First-principles data

DFT (PBEsol) gives Zr$_2$Hf$_2$CN$_3$ (space group Imm2) (+2% biaxial strain in (010), no Poisson relaxation) a mean density of states in a window of roughly ±0.2 eV centred on E$_F$ of 0.274 states/eV per atom, a strain-induced change in total energy of 18.73 meV atom⁻¹ and an average in-plane stress (σ$_{xx}$ + σ$_{yy}$)/2 (tensile > 0) of 12.22 GPa.